Calculated properties

r2SCAN+rVV10 predicts that orthorhombic ZrO₂(110) grown on rhombohedral Zn₂SiO₄(112̄0) has an ideal work of separation of 1.72 J/m², a shortest interfacial contact distance of 1.89 Å and an interface dipole (ID) of -2.22 eV.
r2SCAN+rVV10 gives Pm-3m ScAl3(110) on P42/nmc HfO2(100), fit 2 (remark: this method failed a lab check: work of separation) an ideal work of separation of 1.44 J/m².
r2SCAN+rVV10 predicts that Fm-3m Pt(111) on Pm-3m VRh3(111) has an ideal work of separation of 4.80 J/m², a shortest interfacial contact distance of 2.69 Å and a work function of Pt minus that of VRh₃ of 0.648 eV.
r2SCAN+rVV10 predicts that cubic MgSc₂S₄(110) grown on cubic GaSb(110) has an ideal work of separation of 0.678 J/m², a shortest interfacial contact distance of 2.33 Å and an interface dipole (ID) of -0.790 eV.
r2SCAN+rVV10 predicts that orthorhombic Nb₃B₄(001) grown on trigonal IrGe₄(101̄1) has an ideal work of separation of 3.45 J/m², a shortest interfacial contact distance of 2.53 Å and a work function of Nb₃B₄ minus that of IrGe₄ of -0.306 eV.
r2SCAN+rVV10 gives tetragonal Pd₄Se(001) grown on cubic LaMg₃(100) an ideal work of separation of 3.91 J/m², a shortest interfacial contact distance of 2.55 Å and a work function of Pd₄Se minus that of LaMg₃ of 1.60 eV.
r2SCAN+rVV10 predicts that monoclinic HfS₃(001) grown on orthorhombic BiTaO₄(010) has an ideal work of separation of 0.254 J/m², a shortest interfacial contact distance of 3.36 Å and an interface dipole (ID) of -0.124 eV.
r2SCAN+rVV10 gives orthorhombic RuB₂(100) grown on cubic Cu(111) an ideal work of separation of 3.43 J/m², a shortest interfacial contact distance of 2.06 Å and a work function of RuB₂ minus that of Cu of 0.247 eV.
r2SCAN+rVV10 gives cubic Nb(110) grown on monoclinic Y₂Si₂O₇(110), fit 2 (remark: this method failed a lab check: work of separation) an ideal work of separation of 1.39 J/m².
r2SCAN+rVV10 gives tetragonal TiSb₂(112) grown on cubic VH₂(111) an ideal work of separation of 1.23 J/m², a shortest interfacial contact distance of 1.96 Å and a work function of TiSb₂ minus that of VH₂ of -0.0366 eV.
r2SCAN+rVV10 gives orthorhombic Cs₂S(101) grown on tetragonal La₂Pd₂O₅(100) an ideal work of separation of 0.788 J/m², a shortest interfacial contact distance of 2.82 Å and an interface dipole (ID) of -1.34 eV.
r2SCAN+rVV10 predicts that cubic TmAu(100) grown on hexagonal CdS(101̄0), fit 4 (remark: this method failed a lab check: work of separation) has an ideal work of separation of 1.76 J/m².
r2SCAN+rVV10 gives Fm-3m TiC(100) on P-3m1 CaMg2As2(0001), fit 2 (remark: this method failed a lab check: work of separation) an ideal work of separation of 0.971 J/m².
r2SCAN+rVV10 predicts that R-3m Pt2Te3(0001) on Fm-3m Cs2ZrCl6(110), fit 2 (remark: this method failed a lab check: work of separation) has an ideal work of separation of 0.156 J/m².
r2SCAN+rVV10 gives cubic ZrO₂(110) grown on cubic AlSb(110) an ideal work of separation of 1.27 J/m², a shortest interfacial contact distance of 1.76 Å and an interface dipole (ID) of -2.64 eV.
r2SCAN+rVV10 predicts that rhombohedral Ba₃P₂O₈(0001) grown on hexagonal MoS₂(0001) has an ideal work of separation of 0.333 J/m², a shortest interfacial contact distance of 3.48 Å and an interface dipole (ID) of -0.426 eV.